compound & case & theory & remark & result \\
\hline
H transfer from adsorbed H₂O to adsorbed acac, giving Hacac* + OH*, on Ru(101̄5) & Hacac: acetylacetone (enol), acac: acetylacetonate & harmonic transition-state theory on r²SCAN+rVV10//rev-vdW-DF2 & the same calculation in rev-vdW-DF2 missed its lab check on barriers & log10 of the forward rate constant in s⁻¹ (200 °C, per site at unit coverages) 6.9; log10 of the forward rate constant in s⁻¹ (300 °C, per site at unit coverages) 7.7; log10 of the forward rate constant in s⁻¹ (400 °C, per site at unit coverages) 8.2; log10 of the backward rate constant in s⁻¹ (300 °C, per site at unit coverages) 6.8 \\
splitting of surface-bound SiF into adsorbed fluorine and silicon atoms on Si-terminated tetragonal MoSi₂(112) & - & harmonic transition-state theory on RPBE//rev-vdW-DF2 & the surface itself rearranges & log10 of the forward rate constant in s⁻¹ (200 °C) 5.7; log10 of the forward rate constant in s⁻¹ (300 °C) 6.9; log10 of the forward rate constant in s⁻¹ (400 °C) 7.8; log10 of the backward rate constant in s⁻¹ (300 °C, per site at unit coverages) 1.0 \\
reaction AlCpCl* → Al(Cp)* + Cl* on Al-terminated θ-CuAl2(001) & - & harmonic transition-state theory on rev-vdW-DF2 & this method missed its lab check on barriers & log10 of the forward rate constant in s⁻¹ (200 °C) 5.9; log10 of the forward rate constant in s⁻¹ (300 °C) 6.7; log10 of the forward rate constant in s⁻¹ (400 °C) 7.3; log10 of the backward rate constant in s⁻¹ (300 °C, per site at unit coverages) 7.7 \\
reaction Ir(Cp)* + O* → Ir* + cyclo[CH(O)CHCHCHCH]* on Ir(211) & - & harmonic transition-state theory on optB88-vdW//rev-vdW-DF2 & the same calculation in rev-vdW-DF2 missed its lab check on barriers; the saddle is only one stage's, and another may be higher; a much lower path may exist; DFT didn't follow the whole path & log10 of the forward rate constant in s⁻¹ (200 °C, per site at unit coverages) -10.4; log10 of the forward rate constant in s⁻¹ (300 °C, per site at unit coverages) -6.3; log10 of the forward rate constant in s⁻¹ (400 °C, per site at unit coverages) -3.5; log10 of the backward rate constant in s⁻¹ (300 °C, per site at unit coverages) 2.4 \\
CH₃O(ads) → CH₃(ads) + O(ads) on ε-TaN(101̄1) (N termination) & - & harmonic transition-state theory on rev-vdW-DF2 & this method missed its lab check on barriers & log10 of the forward rate constant in s⁻¹ (200 °C) 0.4; log10 of the forward rate constant in s⁻¹ (300 °C) 2.6; log10 of the forward rate constant in s⁻¹ (400 °C) 4.2; log10 of the backward rate constant in s⁻¹ (300 °C, per site at unit coverages) -11.1 \\
the reaction BH3* + Cl* → BH2* + HCl* on Mo(110) precovered with 5.3 Cl per nm² & 1.12 nm² cell & harmonic transition-state theory on RPBE//rev-vdW-DF2 & the layer rearranges into a higher form than its reference, and a lower one may exist & log10 of the forward rate constant in s⁻¹ (200 °C, per site at unit coverages) -4.6; log10 of the forward rate constant in s⁻¹ (300 °C, per site at unit coverages) -1.2; log10 of the forward rate constant in s⁻¹ (400 °C, per site at unit coverages) 1.1 \\
CCHCHCHC(ads) → CCHCHCC(ads) + H(ads) on NiAl(110) with mixed Al/Ni termination & - & harmonic transition-state theory on r²SCAN+rVV10//rev-vdW-DF2 & the same calculation in rev-vdW-DF2 missed its lab check on barriers; a much lower path may exist & log10 of the forward rate constant in s⁻¹ (200 °C) -7.1; log10 of the forward rate constant in s⁻¹ (300 °C) -3.6; log10 of the forward rate constant in s⁻¹ (400 °C) -1.1; log10 of the backward rate constant in s⁻¹ (300 °C, per site at unit coverages) 0.8 \\
AlH₂I(a) → AlH₂(a) + I(a) on the Al-terminated (110) face of Al₃Ti & - & harmonic transition-state theory on rev-vdW-DF2 & this method missed its lab check on barriers & log10 of the forward rate constant in s⁻¹ (200 °C) 10.7; log10 of the forward rate constant in s⁻¹ (300 °C) 11.1; log10 of the forward rate constant in s⁻¹ (400 °C) 11.4; log10 of the backward rate constant in s⁻¹ (300 °C, per site at unit coverages) 11.9; log10 of the reaction probability per collision from the gas (300 °C) 0.0 \\
β-Mo₂N(001) surface reaction MoNCl(ad) + H(ad) → MoN(ad) + HCl(ad) (Mo/N termination) & - & harmonic transition-state theory on rev-vdW-DF2 & this method missed its lab check on barriers; probably too high; only an estimate, as no saddle converged & log10 of the forward rate constant in s⁻¹ (200 °C, per site at unit coverages) -29.6; log10 of the forward rate constant in s⁻¹ (300 °C, per site at unit coverages) -22.0; log10 of the forward rate constant in s⁻¹ (400 °C, per site at unit coverages) -16.6; log10 of the backward rate constant in s⁻¹ (300 °C, per site at unit coverages) -0.1 \\
surface reaction Al(C₂H₅)₃I* → Al(C₂H₅)₃* + I* on the Al-terminated γ-TiAl(110) surface & - & harmonic transition-state theory on RPBE//rev-vdW-DF2 & only an estimate, as no saddle converged; further bonds break past the saddle & log10 of the forward rate constant in s⁻¹ (200 °C) 8.0; log10 of the forward rate constant in s⁻¹ (300 °C) 8.8; log10 of the forward rate constant in s⁻¹ (400 °C) 9.4; log10 of the backward rate constant in s⁻¹ (300 °C, per site at unit coverages) 11.0 \\
the reaction SiCl* → Cl* + Si* on Si-terminated IrSi(011) (axes b < a < c) & - & harmonic transition-state theory on RPBE//rev-vdW-DF2 & the saddle is mainly another motion than the bond's breaking & log10 of the forward rate constant in s⁻¹ (200 °C) 6.4; log10 of the forward rate constant in s⁻¹ (300 °C) 7.5; log10 of the forward rate constant in s⁻¹ (400 °C) 8.2; log10 of the backward rate constant in s⁻¹ (300 °C, per site at unit coverages) 6.3 \\
CH₂CH + O → CH₂C + OH reaction with all species adsorbed on Ni(111) & - & harmonic transition-state theory on rev-vdW-DF2 & this method missed its lab check on barriers & log10 of the forward rate constant in s⁻¹ (200 °C, per site at unit coverages) 2.9; log10 of the forward rate constant in s⁻¹ (300 °C, per site at unit coverages) 4.7; log10 of the forward rate constant in s⁻¹ (400 °C, per site at unit coverages) 6.0; log10 of the backward rate constant in s⁻¹ (300 °C, per site at unit coverages) 3.5 \\
H-transfer step from adsorbed CH₂CHCHCH₂O to the Rh(111) surface, CH₂CHCHCH₂O* → CH₂CHCHCHO* + H* & - & harmonic transition-state theory on optB88-vdW//rev-vdW-DF2 & the same calculation in rev-vdW-DF2 missed its lab check on barriers & log10 of the forward rate constant in s⁻¹ (200 °C) 11.7; log10 of the forward rate constant in s⁻¹ (300 °C) 12.0; log10 of the forward rate constant in s⁻¹ (400 °C) 12.2; log10 of the backward rate constant in s⁻¹ (300 °C, per site at unit coverages) 6.2 \\
elementary step cyclo[CH(SiH)CHCHCHCH]* → cyclo[CH(Si)CHCHCHCH]* + H* over Si-terminated RhSi(011) (MnP structure, lattice parameters b < a < c) & - & harmonic transition-state theory on RPBE//rev-vdW-DF2 & - & log10 of the forward rate constant in s⁻¹ (200 °C) 9.9; log10 of the forward rate constant in s⁻¹ (300 °C) 10.5; log10 of the forward rate constant in s⁻¹ (400 °C) 10.9; log10 of the backward rate constant in s⁻¹ (300 °C, per site at unit coverages) 11.6 \\
the reaction SiH2I* → SiHI* + H* on Si-terminated Mo3Si(110) & - & harmonic transition-state theory on optB88-vdW//rev-vdW-DF2 & the same calculation in rev-vdW-DF2 missed its lab check on barriers & log10 of the forward rate constant in s⁻¹ (200 °C) 9.5; log10 of the forward rate constant in s⁻¹ (300 °C) 10.1; log10 of the forward rate constant in s⁻¹ (400 °C) 10.5; log10 of the backward rate constant in s⁻¹ (300 °C, per site at unit coverages) 11.2 \\
Cl-transfer step from adsorbed AlCl₃ to the Cu(111) surface, AlCl₃* → AlCl₂* + Cl* & - & harmonic transition-state theory on r²SCAN+rVV10//rev-vdW-DF2 & the same calculation in rev-vdW-DF2 missed its lab check on barriers & log10 of the forward rate constant in s⁻¹ (200 °C) 10.6; log10 of the forward rate constant in s⁻¹ (300 °C) 10.9; log10 of the forward rate constant in s⁻¹ (400 °C) 11.2; log10 of the backward rate constant in s⁻¹ (300 °C, per site at unit coverages) 11.4; log10 of the reaction probability per collision from the gas (300 °C) 0.0 \\
reaction Ni(iPr-dad)* → Ni* + iPr-dad* on Ni-terminated δ-Ni2Si(100) (axes b < a < c) & iPr-dad: 1,4-diisopropyl-1,4-diazabutadiene & harmonic transition-state theory on RPBE//rev-vdW-DF2 & an earlier saddle may be higher & log10 of the forward rate constant in s⁻¹ (200 °C) 10.8; log10 of the forward rate constant in s⁻¹ (300 °C) 11.2; log10 of the forward rate constant in s⁻¹ (400 °C) 11.5; log10 of the backward rate constant in s⁻¹ (300 °C, per site at unit coverages) 13.1 \\
dissociation of adsorbed SiClF₃ into adsorbed SiF₃ and adsorbed Cl on the Ru/Si-terminated (110) surface of CsCl-type RuSi & - & harmonic transition-state theory on rev-vdW-DF2 & this method missed its lab check on barriers & log10 of the forward rate constant in s⁻¹ (200 °C) 5.9; log10 of the forward rate constant in s⁻¹ (300 °C) 6.9; log10 of the forward rate constant in s⁻¹ (400 °C) 7.7; log10 of the backward rate constant in s⁻¹ (300 °C, per site at unit coverages) 0.7; log10 of the reaction probability per collision from the gas (300 °C) -6.7 \\
H-transfer step from adsorbed BHF₂ to the W(110) surface, BHF₂* → BF₂* + H* & - & harmonic transition-state theory on optB88-vdW//rev-vdW-DF2 & the same calculation in rev-vdW-DF2 missed its lab check on barriers & log10 of the forward rate constant in s⁻¹ (200 °C) 11.9; log10 of the forward rate constant in s⁻¹ (300 °C) 12.2; log10 of the forward rate constant in s⁻¹ (400 °C) 12.5; log10 of the backward rate constant in s⁻¹ (300 °C, per site at unit coverages) 11.0; log10 of the reaction probability per collision from the gas (300 °C) 0.0 \\
*SiH₂N(CH₃)₂ → *N(CH₃)₂ + *SiH₂ on the Si-terminated (111) facet of C54-TiSi₂ & - & harmonic transition-state theory on optB88-vdW//rev-vdW-DF2 & the same calculation in rev-vdW-DF2 missed its lab check on barriers & log10 of the forward rate constant in s⁻¹ (200 °C) 6.9; log10 of the forward rate constant in s⁻¹ (300 °C) 8.2; log10 of the forward rate constant in s⁻¹ (400 °C) 9.0; log10 of the backward rate constant in s⁻¹ (300 °C, per site at unit coverages) 10.3 \\
CNH(a) → CN(a) + H(a) on the Al-terminated (110) face of Al₃Ta & - & harmonic transition-state theory on r²SCAN+rVV10//rev-vdW-DF2 & the same calculation in rev-vdW-DF2 missed its lab check on barriers & log10 of the forward rate constant in s⁻¹ (200 °C) 3.2; log10 of the forward rate constant in s⁻¹ (300 °C) 4.9; log10 of the forward rate constant in s⁻¹ (400 °C) 6.2; log10 of the backward rate constant in s⁻¹ (300 °C, per site at unit coverages) 3.4 \\
surface reaction Al(CH₃CH(CH₂)CH₃)(Cp)(ads) → Al(Cp)(ads) + CH₃CH(CH₂)CH₃(ads) on RhAl(110) with Al/Rh termination & - & harmonic transition-state theory on optB88-vdW//rev-vdW-DF2 & the same calculation in rev-vdW-DF2 missed its lab check on barriers & log10 of the forward rate constant in s⁻¹ (200 °C) 4.7; log10 of the forward rate constant in s⁻¹ (300 °C) 6.4; log10 of the forward rate constant in s⁻¹ (400 °C) 7.5; log10 of the backward rate constant in s⁻¹ (300 °C, per site at unit coverages) 5.2 \\
reaction HCl* → Cl* + H* on Al/Sc-terminated Al3Sc(111) precovered with 8.6 Cl per nm² & lateral cell area: 1.16 nm² & harmonic transition-state theory on r²SCAN+rVV10//rev-vdW-DF2 & the same calculation in rev-vdW-DF2 missed its lab check on clean surfaces' barriers & log10 of the forward rate constant in s⁻¹ (200 °C) 9.3; log10 of the forward rate constant in s⁻¹ (300 °C) 9.7; log10 of the forward rate constant in s⁻¹ (400 °C) 9.9; log10 of the backward rate constant in s⁻¹ (300 °C, per site at unit coverages) -2.4; log10 of the reaction probability per collision from the gas (300 °C, if the layer doesn't block it) -2.6 \\
Ta(CH₃)(a) → Ta(CH₂)(a) + H(a) on the Si-terminated (101̄2) face of TaSi₂ & - & harmonic transition-state theory on RPBE//rev-vdW-DF2 & the barrier may be too low, as DFT didn't follow the whole path & log10 of the forward rate constant in s⁻¹ (200 °C) -0.3; log10 of the forward rate constant in s⁻¹ (300 °C) 1.8; log10 of the forward rate constant in s⁻¹ (400 °C) 3.2; log10 of the backward rate constant in s⁻¹ (300 °C, per site at unit coverages) 7.0 \\